Computed values

With DFT (PBE), we obtain for SrAl4 in I4/mmm an electronic DOS in a window of about ±0.4 eV centered on the Fermi energy of 0.290 states/eV per atom.
Calculations on Cs₃CuAu₂Zr₃N₆ in C222, no. 21 with MACE-MPA-0 (machine-learned potential) (remark: doubtful: the cell and its end members may not have kept one structure) yield an energy relative to the composition-weighted average of CsCuZrN₂ and CsAuZrN₂ in their P4̄m2 forms of -9.707 meV/atom.
Calculations on a (001)-oriented film of BaCl₂ (barium chloride) (t ≈ 9 Å, outermost Cl atoms replaced with I) with DFT (PBEsol) yield a theoretical band gap of 4.2 eV.
Calculations on neutral antisite Sb on the S sublattice (Sb_S) (site 1 of 4) in GeSb₂S₄ in R3m, no. 160 (28 atoms per supercell, pure elements as reference) with PET-MAD-S 1.6 (machine-learned potential) (remark: doubtful: it includes the strain energy of another functional's geometry) yield a ΔEf of 1.2 eV.
With optB86b-vdW, we obtain for Si₃GeSn₂ (100) in Imm2, no. 44 (8.2-Å-thick slab passivated with hydrogen) an ionization potential (IP) of 4.5 eV.
Calculations on MnFeCo₆Pt₂Ni₆ in I4̄2m, no. 121 with DFT (PBE) (remark: doubtful: it includes the strain energy of another functional's geometry) yield an energy relative to the composition-weighted average of FeCo₃PtNi₃ and MnCo₃PtNi₃ in their P4̄m2 forms of -0.103 meV/atom.
With PBE+D3(BJ), we obtain for a (100)-oriented film of InSb (indium(III) antimonide) (t ≈ 14 Å, outermost Sb atoms replaced with P) a work function of 4.3 eV.
With HSE06@PBE, we obtain for a (100) film of Ga2PAs (about 8 Å thick ({11-20} on the underlying hexagonal axes), with Sb for the outermost As) an ionization potential (IP) of 5.5 eV.
Calculations on Ge₂SiN₄ in P2₁/m, no. 11 with HSE06@PBE yield a theoretical band gap of 4.5 eV.
With r2SCAN meta-GGA, we obtain for a Zn-for-In substitution (Zn_In) (site 2 of 3) in ordered In₀.₅Al₀.₅N in P3m1, no. 156 (Zn doping level: 11.1%) (remark: doubtful) a net spin magnetic moment per cell of 0.003 μ_B and a maximum spin magnetic moment on a single atom of 0.000 μ_B.
With PBE+D3(BJ), we obtain for InAl₂Ga₃N₆ in Cm, no. 8 a hole eff. mass (directional harmonic avg.) of 0.599 m0.
Calculations on the (010) surface of Ni2Cu3Al5 in Cm (4.0 Å film) with r2SCAN meta-GGA yield a surface energy of 1.6 J/m2.